r²SCAN gives Zr6ZnO (space group P-1) an unscreened Drude plasma frequency ħω_p of 2.43 eV, a lowest of the three principal unscreened plasma energies of 2.11 eV, a lowest plasmon energy ħω_pl of 15.77 eV, a total solar absorptance of an opaque surface of 42 %, a luminous transmittance of a 10 nm thick film of 20 % and a width of the energy range where the principal components of Re ε differ in sign of 0.00 eV.

r²SCAN gives CaNi2RuGa4 (space group R-3m) an unscreened Drude plasma frequency ħω_p of 3.93 eV, a lowest of the three principal unscreened plasma energies of 1.87 eV, a lowest plasmon energy ħω_pl of 14.34 eV, a LSPR quality factor −ε′/ε″ (λ = 633 nm) of 0.31, a total solar absorptance of an opaque surface of 46 % and a luminous transmittance of a 10 nm thick film of 30 %.